RPBE//rev-vdW-DF2 run on AlH2Cp adsorbed on Al-terminated θ-CuAl2(001) (remark: the same calculation in rev-vdW-DF2 missed its lab check on binding energies) finished: G_ads (harmonic), 10 Pa, 200 °C = 0.23 eV, G_ads (harmonic), 10 Pa, 300 °C = 0.50 eV, G_ads (harmonic), 10 Pa, 400 °C = 0.76 eV
r2SCAN meta-GGA run on amorphous In-Ga-Zn oxide (In:Ga:Zn = 1:3:6), O atom (bonded to 1 Ga and 3 Zn; 2.76 Å from the defect) at an O vacancy (charge 0; the missing O was bonded to 2 Ga and 1 Zn; nearest metals Ga at 1.3 Å, Ga at 1.7 Å, Zn at 2.3 Å, Ga at 3.1 Å and Zn at 3.1 Å) (remark: such values missed their lab check; a learned potential made the glass) finished: ¹⁷O quadrupole coupling C_Q (eQV_zz/h) = 2.19 MHz, quadrupolar asymmetry parameter ηQ = 0.29
r2SCAN ΔSCF on HSE06 geometries run on cation-terminated In₀.₅Ga₀.₅As(001)/Al₂O₃ heterostructure, O atom (bonded to 2 Al at 1.75 to 1.91 Å and 1 Ga at 2.00 Å; 4.4 Å from the defect's centre; 2.5 Å into the amorphous Al2O3 from the interface) at an As vacancy (charge +1; 1.9 Å into the In0.5Ga0.5As from the interface) in a stack (remark: atoms' shifts narrowly missed their lab check; one small model of the interface; the alloy is an ordered stand-in) finished: core-level shift (CLS) of O 1s from its mean binding energy inside the pristine (defect-free) amorphous Al₂O₃ = -0.60 eV
HSE06 hybrid DFT run on bixbyite In₂O₃ in Ia3̄, Va_O defect, most stable geometry for each charge state (remark: not checked against measurements) finished: ΔEf (q = +2, EF = E_VBM) at a hydrostatic volume change ΔV/V0 = -1.5% = 61 meV, ΔEf (q = +2, EF = E_VBM) at a hydrostatic volume change ΔV/V0 = +1.5% = -66 meV, ΔEf at -2% biaxial strain in the (001) plane, lowest-energy defect orientation, q = +2, EF = E_VBM = 122 meV, ΔEf at +2% biaxial strain in the (001) plane, lowest-energy defect orientation, q = +2, EF = E_VBM = -58 meV, E_form(ε = -1%) − E_form(ε = 0), uniaxial σ ∥ [110], q = +2, EF = EV, lowest-energy orientation = -4 meV, E_form(ε = +1%) − E_form(ε = 0), uniaxial σ ∥ [110], q = +2, EF = EV, lowest-energy orientation = -35 meV
r2SCAN+rVV10 run on otherwise bare amorphous HfO₂ slab carrying 15.1 adsorbed HF per nm², surface unit cell of 1.20 nm² (remark: a rebuilt layer, which a real surface needn't reach; one patch of a glass that a learned potential made) finished: broken back-bond count per simulation cell = 16
LAK on r2SCAN geometries run on non-crystalline In-Ga oxide of metal composition In:Ga = 3:1, In atom (bonded to 6 O; 3.69 Å from the defect) at an O vacancy holding two H (charge +2; as one H on metal and a hydroxyl; the missing O was bonded to 3 In; nearest metals In at 1.8 Å, In at 2.2 Å, In at 2.3 Å, In at 3.7 Å and In at 3.7 Å) (remark: such values missed their lab check, which had only other elements; a learned potential made the glass) finished: ¹¹⁵In quadrupolar coupling constant C_Q = -253 MHz
ωB97M-V//r2SCAN+rVV10 run on Hf(OiPr)4 adsorbed on Si(100)-(2×1), with one OH and one H on each dimer, and every OH on the same side of the row, intact molecule, surface coverage 0.42 nm^-2 (remark: not checked against measurements; counts from the monomer, though the vapour can be largely dimers) finished: ΔE_ads (negative means binding) = -1.50 eV
scalar-relativistic r2SCAN run on neutral Mg atom interacting with a neutral V atom in vacuum, lowest state identified, spin-unrestricted SCF finished: total spin squared ⟨S²⟩ at an interatomic distance of 1 Å = 8.85, total spin squared ⟨S²⟩ at an interatomic distance of 1.1 Å = 8.77, total spin squared ⟨S²⟩ at an interatomic distance of 1.2 Å = 8.77, total spin squared ⟨S²⟩ at an interatomic distance of 1.3 Å = 8.77, total spin squared ⟨S²⟩ at an interatomic distance of 1.4 Å = 8.90, total spin squared ⟨S²⟩ at an interatomic distance of 1.5 Å = 8.96
HISS run on one extra H2O molecule (intact or dissociated into two OH groups) in a-InGaZnO₄ (cooling rate 3 K/ps), at a site beside a void where it rests at charge 0 as two hydroxyls, with O bonded to Zn at 2.17 Å, In at 2.21 Å, Ga at 2.31 Å, and O bonded to Ga at 1.99 Å, In at 2.15 Å (remark: a learned potential made the glass; not checked against measurements, and a related check on crystals missed; one site in one model) finished: E_2OH − E_molecule = -0.44 eV
r2SCAN meta-GGA run on beta-Ga2O3 in C2/m, C on O's site next to C on O's site, charge -2, at a 3-fold site of O, Ci but nearly C2h symmetry, local vibrational mode: the highest of 3, shared by the defect's C and C (remark: its lab check passed, but had no case like this) finished: Δω_harm (¹²C→¹³C at both defect C atoms) = -34.5 1/cm
scalar-relativistic r2SCAN run on neutral K atom interacting with a neutral Ta atom in vacuum, lowest electronic state found, relative to the separated-atom limit (remark: not checked against measurements) finished: potential energy of interaction with the atoms 0.7 Å apart = 596.0 eV, potential energy of interaction with the atoms 0.8 Å apart = 361.1 eV, potential energy of interaction with the atoms 0.9 Å apart = 223.9 eV
HSE06 on r2SCAN geometries run on single Ga impurity atom in amorphous BN with sp² bonding, q = +1, cell-to-cell mean (remark: not checked against measurements; the glass is a bond-switching model; may be too low, as a lower state was found) finished: diffusion barrier for 10 Å of travel starting at the global-minimum site = 3.14 eV
PBE0-D3(BJ)//ωB97X-D3(BJ) run on MoBr₂ + Cl⁻ channel of DEA to gaseous MoClBr₂ (remark: not checked against measurements) finished: 0 K thermochemical limit for the reaction = 0.40 eV
r2SCAN + dilute-defect thermodynamics with r2SCAN vibrations run on MoAl₅ in R3̄c, Mo_Al defect, Wyckoff multiplicity 12, site symmetry 3. (remark: not checked against measurements) finished: lg cd at thermal equilibrium, 400 °C, stoichiometric material, cd per lattice site = -16.3, log10 ceq (per lattice site) at 400 °C, Al-rich by 0.2 at.% = -20.8, log10 ceq (per lattice site) at 400 °C, Mo-rich by 0.2 at.% = -2.9
HSE06//r2SCAN+rVV10 run on initially bare (0001) surface of α-Al₂O₃ after O → 2 F exchange at 0.7 O sites per nm², surface unit cell of 1.37 nm² finished: slab VBM vs. vacuum = -7.81 eV, vacuum-aligned CBM energy of the slab = -1.72 eV
rev-vdW-DF2 run on the reaction AlCl3* → AlCl2* + Cl* on Al/Sc-terminated Al3Sc(111) finished: length of the breaking Al-Cl bond in the transition state = 2.91 Å, magnitude of the TS imaginary frequency with the slab atoms held fixed = 36 1/cm, Bader charge on the adsorbate in the transition state (net) = -1.25 e, ZPE correction to the forward barrier = -0.01 eV
RPBE//rev-vdW-DF2 run on the reaction AlH(CH3)2Br* → Al(CH3)2Br* + H* on Al-terminated Al3Ta(110) finished: intrinsic activation energy of the surface step, from the adsorbed reactant = 0.69 eV
harmonic transition-state theory on RPBE//rev-vdW-DF2 run on SiH₃N(CH₃)₂* dissociation into N(CH₃)₂* and SiH₃* on W(110) (remark: it probably has a faster way to split) finished: log₁₀ of the forward rate constant kf (s⁻¹) at 200 °C = 9.3, log₁₀ of the forward rate constant kf (s⁻¹) at 300 °C = 10.1, log₁₀ of the forward rate constant kf (s⁻¹) at 400 °C = 10.6, log10 kb (s⁻¹ per site, unit coverages) at 300 °C = 7.5, log10 of the reaction probability per incident gas molecule at 300 °C = 0.0
HSE06+rVV10 on r2SCAN+rVV10 geometries run on 1T-PtS₂ monolayer, free-standing, with adjacent upper-face and lower-face S vacancies at minimum separation and one Hf atom, adsorption site, 46-atom periodic sheet finished: HOMO energy relative to the vacuum level on the atom's side = -6.01 eV, energy of the lowest unoccupied state referenced to the atom-side vacuum level = -5.10 eV
r2SCAN+rVV10 on rev-vdW-DF2 geometries run on bare Cu(111), ordered monolayer of the carboxylic acid C12H25NO2 (R-COOH → RCOO* + ½ H2, R = 11-aminoundecyl), 4.55 molecules per nm², 1 per cell (remark: not checked against measurements) finished: ΔE_rxn per molecule (vs uncoated surface + gas, negative if favourable) = -1.80 eV, work function of the surface without the monolayer = 4.94 eV
HSE06 hybrid DFT run on Ge, (As_Ge + P_Ge) complex, most stable geometry for each charge state (remark: the pair may not be bound) finished: ΔEf (q = +1, EF = E_VBM) at a hydrostatic volume change ΔV/V0 = -1.5% = 9 meV, ΔEf (q = +1, EF = E_VBM) at a hydrostatic volume change ΔV/V0 = +1.5% = -10 meV, ΔEf at -2% biaxial strain in the (001) plane, lowest-energy defect orientation, q = +1, EF = E_VBM = 92 meV, ΔEf at +2% biaxial strain in the (001) plane, lowest-energy defect orientation, q = +1, EF = E_VBM = 141 meV, E_form(ε = -1%) − E_form(ε = 0), uniaxial σ ∥ [110], q = +1, EF = EV, lowest-energy orientation = 38 meV, E_form(ε = +1%) − E_form(ε = 0), uniaxial σ ∥ [110], q = +1, EF = EV, lowest-energy orientation = 2 meV
PBE0-D3(BJ) run on gas-phase reaction V(NHtBu)4 → V(NH2)(NHtBu)3 + Me2C=CH2 (remark: not checked against measurements) finished: ΔH‡_298K for a single step = 274.4 kJ/mol, single-step entropy of the transition state relative to the reactants at 298 K and 1 bar = -1 J/(mol K)
harmonic transition-state theory on optB88-vdW//rev-vdW-DF2 run on the reaction HCN* → CN* + H* on Si-terminated MnP-type RhSi(011) (axes b < a < c) (remark: the same calculation in rev-vdW-DF2 missed its lab check on barriers) finished: log₁₀ of the forward rate constant kf (s⁻¹) at 200 °C = 4.1, log₁₀ of the forward rate constant kf (s⁻¹) at 300 °C = 5.7, log₁₀ of the forward rate constant kf (s⁻¹) at 400 °C = 6.9, log10 kb (s⁻¹ per site, unit coverages) at 300 °C = 2.8, log10 of the reaction probability per incident gas molecule at 300 °C = -2.7
r2SCAN+rVV10 run on Ca-doped polar orthorhombic Hf₀.₅Zr₀.₅O₂ (Pca2₁) with Ca on 3.12% of cation sites and charge-compensating vacancies on 1.56% of O sites, (111) thin film under -3% biaxial strain, one quasirandom Zr₁₆Hf₁₅CaO₆₃ supercell finished: cell volume divided by the number of cation sites = 32.58 Å³, average polar anion displacement relative to the fluorite structure = 0.284 Å, average in-plane stress (positive = tensile, negative = compressive) = -12.6 GPa
B3LYP-D4/C-PCM with no outer waters run on [In(HS)(H₂O)₅]²⁺(aq), distorted octahedral, singlet; ligand, in any protonation state: sulfide finished: O–H bond length for the most positively charged H = 0.973 Å, vibrational ZPE = 345.7 kJ/mol, CN of In = 6
PBE0-D3(BJ) run on gaseous [InEt]2 finished: dipole moment = 0.59 D, orbital energy of the HOMO = -5.22 eV, calculated HOMO–LUMO gap = 3.08 eV, zero-point vibrational correction = 332.7 kJ/mol, standard entropy S° at 298 K = 458 J/(mol K), calculated harmonic wavenumber of the strongest IR absorption band = 536 1/cm
DD-RSH-CAM run on 1T-HfS₂ in P3̄m1, Si_Hf defect (remark: this charge state isn't settled) finished: nearest-neighbour Si–S distance, charge state +2 = 2.13 Å, silicon displacement from the lattice site in the +2 charge state = 0.71 Å, nearest-neighbour Si–S distance, charge state 0 = 2.33 Å, silicon displacement from the lattice site in the 0 charge state = 0.00 Å, nearest-neighbour Si–S distance, charge state -1 = 2.35 Å, silicon displacement from the lattice site in the -1 charge state = 0.01 Å
detailed balance with unit sticking on r2SCAN+rVV10//rev-vdW-DF2 run on IrF₆ adsorbate on the Al/Ir-terminated IrAl(110) facet (remark: the same calculation in rev-vdW-DF2 missed its lab check on binding energies; the surface itself rearranges; some starts fell apart, so it may be short-lived) finished: log10(k_des/s⁻¹) at 200 °C = -31.0, log10(k_des/s⁻¹) at 300 °C = -22.7, log10(k_des/s⁻¹) at 400 °C = -16.9
transition-state theory on r2SCAN+rVV10 run on disordered RuO₂ layer on Ru(0001), with 3.8 OH per nm² (a model of ruthenium's native oxide), tetrakis(dimethylamido)hafnium adsorbed on a full inhibitor layer of acetic acid (bound by AcOH + OH* → C2H3O2* + H2O; 3.8 per nm²), 1.57 nm² surface unit cell (remark: not checked against measurements; one patch of a glass that a learned potential made; with estimated vibrations) finished: Arrhenius desorption activation energy of the intact molecule at 250 °C = 1.33 eV, log10 of the frequency factor for molecular desorption in s⁻¹ at 250 °C = 22.2, log10(k_des/s⁻¹) for molecular desorption at 150 °C = 6.4, log10(k_des/s⁻¹) for molecular desorption at 250 °C = 9.4, log10(k_des/s⁻¹) for molecular desorption at 350 °C = 11.5
PBE0-D3(BJ) run on gaseous ZrF4(NH2Me) finished: Zr-L bond length (L bound through F) = 1.916 Å, Zr-L bond length (L bound through N) = 2.437 Å, IAO atomic charge at the Zr centre = 1.92 e, net atomic charge of the central zirconium atom by Bader partitioning = 2.79 e
PW6B95-D3(BJ)//ωB97X-D3(BJ) run on formation of SiH₃ and H₂O from SiH₄ and OH via gas-phase abstraction finished: enthalpy change from reactants to products at 298 K = -105.6 kJ/mol
harmonic transition-state theory on rev-vdW-DF2 run on the reaction MoO2(NH)Br* → MoO2(HBr)N* on Mo/N-terminated β-Mo2N(001) (remark: this method missed its lab check on barriers; the program warned about an electronic state; a reactant or product has no intact minimum) finished: log₁₀ of the forward rate constant kf (s⁻¹) at 200 °C = -10.5, log₁₀ of the forward rate constant kf (s⁻¹) at 300 °C = -6.3, log₁₀ of the forward rate constant kf (s⁻¹) at 400 °C = -3.3